1. Al9 Mn3 Sr1 (#12): r2SCAN bulk modulus 78 GPa
2. Ca3 Ni4 Si4 (#217): r2SCAN bulk modulus 104 GPa